rev-vdW-DF2 gives the reaction TaNI* → TaN* + I* on N-terminated ε-TaN(10-11) a Ta–I distance in the transition state, breaking bond of 3.04 Å, an abs(ν_imag) at the TS, rigid slab of 9 1/cm, a q_ads(TS), net Bader charge of -0.94 e and a zero-point energy correction to the forward activation energy of -0.01 eV.

r2SCAN+rVV10 gives a C atom (in C2H5S; bonded to 2 H, C and S) of reacted EtSH (split into C2H5S (on Al) and H (on N)) on bare (10-10) face of AlN (surface concentration Γ = 1.08 nm⁻²) (remark: other products may be lower) a length of the C–H bond of 1.09 Å, a bonded C–C distance of 1.52 Å, a length of the C–S bond of 1.84 Å and a z − z(top heavy atom of the adsorbate-free surface) of 2.8 Å.

ωB97M(2)//PBE0-D3(BJ) predicts that the gas-phase reaction SiH(NMe2)3 → SiH2(NMe2)2 + MeN=CH2 (remark: not checked against measurements) has a single-step enthalpy barrier at 298 K of 313.4 kJ mol⁻¹.

HSE06 ΔSCF on r2SCAN geometries gives an In atom (neighbours O at 2.04, 2.09, 2.13, 2.19 and 2.37 Å; nearest metal In at 3.24 Å; 2.88 Å from the defect) at interstitial H (charge +1; as a hydroxyl; nearest metals In at 2.5 Å, In at 2.7 Å, In at 2.7 Å, In at 2.9 Å and In at 3.2 Å) in amorphous InGaO_x (In/Ga = 3/1) (remark: not checked against measurements; a learned potential made the glass; without the cell's charged background, about 0.2 eV higher per unit of positive charge) an In 3d core-level binding energy shift relative to the In average in the defect-free film of 0.32 eV.